Crystal, Case, Functional, Remark, Formation energy at the VBM for charge state +3 [eV]
4H-SiC, "point defect N_i, at the chemical-potential limit giving the lowest formation energy, Δμ(N) = -1.79 eV (elemental reference)", r2SCAN with HSE06 band edges, a lower state may be missing; an unsure finite-size correction; not checked against measurements, 4.86